PET-OMat-S (machine-learned potential) predicts that NbRu5C4 [P4/mmm] has a minimum optical phonon frequency ω_min at the Γ point (imaginary modes negative) of -217.3 1/cm.

GGA-PBEsol gives Sr2LuO3F [P4/nmm] an enthalpy of formation of -3.24 eV/atom.

GGA-PBEsol predicts that Cr3Cu [Cmmm] has a N(E) within ~0.2 eV of EF of 0.819 states/eV per atom and an average band velocity magnitude at EF of 3.716 10⁵ m/s.

SevenNet-l3i5 (machine-learned potential) gives Cr2Pt3 [I4/mmm] (remark: without LO-TO splitting) an ω_max(Γ) of 297 1/cm.

r²SCAN predicts that ZnPd2In [Fm-3m] has an enthalpy of formation of -0.55 eV/atom.

GGA-PBEsol predicts that Hf2Ir2Co2GaAl [P-4m2] (-1.6% (001) biaxial strain) has a strain along the (001) plane normal of 2.349 %.

r²SCAN predicts that La5Cu4Al [P4/mmm] has a stiffness matrix element C44 of 23.62 GPa, a Voigt-Reuss-Hill Poisson ratio ν_VRH of 0.314, an aggregate compressional wave velocity VP of 3.631 km s⁻¹, an isotropic aggregate VS of 1.889 km s⁻¹ and a Debye temperature derived from elastic moduli of 215.5 K.

LDA predicts that foordite SnNb2O6 (+4.5% (001) biaxial strain) has a calculated min. direct gap of 2.034 eV.